Calculations on LiBa₄CuC₂O₁₀ [I4̄2m, #121] (-0.75% [100] uniaxial strain) with PBEsol+DMFT yield a long-time d-shell moment in the paramagnet (maximum over sites) of 0.005 μB and a largest instantaneous d-shell moment m_inst of 0.809 μB.